First-principles data

compound, symmetry, system, method, remark, result
O2Si, #180, uniaxial [1-100] strain of +0.75%, DFT-PBEsol, doubtful, hole mass (harmonic mean over directions) 2.441 m_e
Ga2Al3Sb5, Cm, -3% biaxial strain in the (001) plane, DFT-PBE, -, "hole mass (harmonic mean over directions) 0.115 m_e; energy relative to the unstrained cell 16.23 meV/atom; mean in-plane stress, positive in tension -2.930 GPa"
BrSe, #41, external pressure of 8 GPa, DFT-r2SCAN, doubtful, hole mass (harmonic mean over directions) 0.513 m_e
CaO3Zn2, #146, external pressure of 5 GPa, DFT-PBEsol, doubtful, hole mass (harmonic mean over directions) 3.691 m_e